formula  system  method  remark  segregation energy relative to the most stable bulk Rh site (negative = bound) [eV]
interstitial C atom at the boundary between fcc Rh grains meeting on (1 -4 1)/(-11 -4 5), asymmetric Σ27, 35.4°  site ranked 1 of 129 from the most stable by a learned potential, 1.09 solute atoms per nm²  RPBE  not checked against measurements  -0.98